First-principles data

Crystal	Space group	Functional	Result
Cs3SbTe4	Pnma	r²SCAN+rVV10	average volume per atom 46.9 Å³ per atom
La3BiSe3	Pm-3m	hybrid DFT (HSE06)	calculated minimum vertical gap between the valence and conduction bands 0.86 eV; calculated band gap with SOC 0.35 eV
KLiMgSbP	P4/nmm	rev-vdW-DF2	average volume per atom 23.2 Å³ per atom
Sc2Zr3N4	P-3m1	DFT (r2SCAN)	intermediate principal plasma energy normalized to the largest 1; flat-surface solar absorptance 49 %; visible light transmittance of a film 10 nm thick 57 %; negative of the ratio of the real to the imaginary part of the permittivity at 633 nm 0.31; reflectance R at λ = 633 nm 45 %; polarization contrast in reflectance at 633 nm 21 points
TiTa	P4/nmm	DFT (r2SCAN)	maximum on-site magnetic moment 0.84 μB; μ_0M_s 0.00 T; absolute value of the spin polarization at EF 0.00 %; energy by which FM order is favored over the best competing order -20 meV per magnetic atom
CsCdTe2	P21/c	r²SCAN+rVV10	E_form -0.66 eV atom⁻¹
SrMn(CO3)2	P-31c	r²SCAN+U, with HSE06's ε∞	top of the phonon spectrum at Γ with the LO–TO correction applied 1569 1/cm; polar coupling factor 1/ε(∞) − 1/ε(0) 0.270
ScMo2S4Cl3	P312	r²SCAN+rVV10	E_form -1.58 eV atom⁻¹